At the HSE06 on r²SCAN geometries level, an O atom (bonded to 3 Ga at 1.80 to 1.99 Å) in a-InGaZnO₄ (cooling rate 270 K/ps) (defect-free, quenched sample 4) (remark: such values missed their lab check; a learned potential made the glass) shows a quadrupole coupling C_Q of ¹⁷O of 4.62 MHz.